| Crystal | Space group | System | Theory | Remark | Result |
|---|---|---|---|---|---|
| IGZO (InGaZnO4) | P2/m | magnesium-for-zinc substitution adjacent to a gallium monovacancy (Mg_Zn–V_Ga), Ga and Zn ordered in rows, charge -3, atom: O with 1 Ga at 1.79 Å, 1 Zn at 1.88 Å and 1 Mg at 1.99 Å, 2.0 Å from the defect | r2SCAN ΔSCF | such values missed their lab check | O 1s BE shift referenced to the same crystallographic site in the pristine host -2.14 eV; O 1s core-level shift with respect to the site-averaged pristine bulk value -1.88 eV; O 1s initial-state CLS vs. the equivalent site in defect-free bulk -2.37 eV; core-hole screening component of the oxygen 1s XPS chemical shift vs. the same crystallographic site in the defect-free crystal 0.23 eV |
| amorphous SiO2 with 4.1 OH per nm² | - | O atom (in a molecule with no bond to the surface; bonded to C and Si) of intact adsorbed SiPh(OMe)3, coverage 0.69 per nm² | HSE06 ΔSCF on r2SCAN+rVV10 geometries | not checked against measurements; one small patch, and a learned potential made the glass; the surface is metastable, as it has a lower form | core-level O 1s binding-energy shift (relative to O bonded to C and Si in gaseous SiPh(OMe)3) 0.16 eV |